Within r2SCAN, monoclinic Ag₂La₄N (C2/m, no. 12) is found to have a states at the Fermi level per eV per atom of its element (La 5d) of 0.87, a states at the Fermi level per eV per atom of its element (La 4f) of 0.079, a states at the Fermi level per eV per atom of its element (Ag 4d) of 0.038 and a states at the Fermi level per eV per atom of its element (N 2p) of 0.10.

Within r2SCAN, orthorhombic Al₁₅Ir₇Ti₈ (Imm2, no. 44) is found to have a states at the Fermi level per eV per atom of its element (Ti 3d) of 1.09, a states at the Fermi level per eV per atom of its element (Ir 5d) of 0.33 and a states at the Fermi level per eV per atom of its element (Al 3p) of 0.23.

monoclinic Ni₆CrV₂ (C2/m, no. 12) was studied in r2SCAN, where its states at the Fermi level per eV per atom of its element (V 3d) equals 1.05, its states at the Fermi level per eV per atom of its element (Cr 3d) equals 0.88 and its states at the Fermi level per eV per atom of its element (Ni 3d) equals 0.65.

rhombohedral Zr₃ON (R3̄, no. 148) was studied in r2SCAN, where its states at the Fermi level per eV per atom of its element (Zr 4d) equals 0.66, its states at the Fermi level per eV per atom of its element (O 2p) equals 0.11 and its states at the Fermi level per eV per atom of its element (N 2p) equals 0.14.

Within r2SCAN, tetragonal AuNi₆Mo (P4/mmm, no. 123) is found to have a states at the Fermi level per eV per atom of its element (Mo 4d) of 0.53, a states at the Fermi level per eV per atom of its element (Ni 3d) of 0.40 and a states at the Fermi level per eV per atom of its element (Au 5d) of 0.20.

SrAg2Sb2 (P4/nmm) was studied in r2SCAN+rVV10, where its states at the Fermi level per eV per atom of its element (Sr 4d) equals 0.15, its states at the Fermi level per eV per atom of its element (Ag 4d) equals 0.070, its states at the Fermi level per eV per atom of its element (Sb 5s) equals 0.032 and its states at the Fermi level per eV per atom of its element (Sb 5p) equals 0.42.

Within r2SCAN, orthorhombic InPd₃Ba (Imma, no. 74) is found to have a states at the Fermi level per eV per atom of its element (Ba 5d) of 0.17, a states at the Fermi level per eV per atom of its element (Pd 4d) of 0.13, a states at the Fermi level per eV per atom of its element (In 5s) of 0.036 and a states at the Fermi level per eV per atom of its element (In 5p) of 0.49.

rhombohedral TaZr₃Te₈ (R3̄m, no. 166) was studied in r2SCAN+rVV10, where its states at the Fermi level per eV per atom of its element (Zr 4d) equals 0.62, its states at the Fermi level per eV per atom of its element (Ta 5d) equals 1.26, its states at the Fermi level per eV per atom of its element (Te 5s) equals 0.007 and its states at the Fermi level per eV per atom of its element (Te 5p) equals 0.17.

Within r2SCAN, tetragonal W₂Ce₃N₆ (I4/mmm, no. 139) is found to have a states at the Fermi level per eV per atom of its element (Ce 5d) of 0.23, a states at the Fermi level per eV per atom of its element (Ce 4f) of 0.85, a states at the Fermi level per eV per atom of its element (W 5d) of 0.50 and a states at the Fermi level per eV per atom of its element (N 2p) of 0.089.

Sc2Fe5AlB2 (P4/mbm) was studied in r2SCAN, where its states at the Fermi level per eV per atom of its element (Sc 3d) equals 0.19, its states at the Fermi level per eV per atom of its element (Fe 3d) equals 0.71, its states at the Fermi level per eV per atom of its element (Al 3p) equals 0.21 and its states at the Fermi level per eV per atom of its element (B 2p) equals 0.14.

Within r2SCAN, Ba2RhIrN2 (Pmmm) is found to have a states at the Fermi level per eV per atom of its element (Ba 5d) of 0.22, a states at the Fermi level per eV per atom of its element (Rh 4d) of 0.54, a states at the Fermi level per eV per atom of its element (Ir 5d) of 0.45 and a states at the Fermi level per eV per atom of its element (N 2p) of 0.26.

tetragonal Y₄La₁₅Ca (P4/mmm, no. 123) was studied in r2SCAN, where its states at the Fermi level per eV per atom of its element (Ca 3d) equals 0.33, its states at the Fermi level per eV per atom of its element (La 5d) equals 0.63, its states at the Fermi level per eV per atom of its element (La 4f) equals 0.071 and its states at the Fermi level per eV per atom of its element (Y 4d) equals 0.59.

orthorhombic IrRhY₂Si₄ (Amm2, no. 38) was studied in r2SCAN, where its states at the Fermi level per eV per atom of its element (Y 4d) equals 0.56, its states at the Fermi level per eV per atom of its element (Rh 4d) equals 0.31, its states at the Fermi level per eV per atom of its element (Ir 5d) equals 0.32 and its states at the Fermi level per eV per atom of its element (Si 3p) equals 0.26.

orthorhombic Ru₅MnZr₆ (Immm, no. 71) was studied in r2SCAN, where its states at the Fermi level per eV per atom of its element (Zr 4d) equals 0.20, its states at the Fermi level per eV per atom of its element (Mn 3d) equals 0.31 and its states at the Fermi level per eV per atom of its element (Ru 4d) equals 0.17.

hexagonal AlTaZr₂B₈ (P6/mmm, no. 191) was studied in r2SCAN, where its states at the Fermi level per eV per atom of its element (Zr 4d) equals 0.50, its states at the Fermi level per eV per atom of its element (Ta 5d) equals 0.46, its states at the Fermi level per eV per atom of its element (Al 3p) equals 0.021 and its states at the Fermi level per eV per atom of its element (B 2p) equals 0.081.

orthorhombic AlPt₄Ni (Cmmm, no. 65) was studied in r2SCAN, where its states at the Fermi level per eV per atom of its element (Ni 3d) equals 0.80, its states at the Fermi level per eV per atom of its element (Pt 5d) equals 0.43 and its states at the Fermi level per eV per atom of its element (Al 3p) equals 0.12.